Be1 Te2 Zn1 in Pmn21 (+2.4% uniaxial strain along [001]) was studied in vdW-DF2, where its E_strained − E_unstrained equals 2.418 meV atom⁻¹ and its uniaxial stress (tension positive) equals 1.192 GPa. Mo1 P4 Ta2 Zr1 in Pmm2 was studied in DFT-r2SCAN, where its average volume per atom equals 16.1 A^3/atom.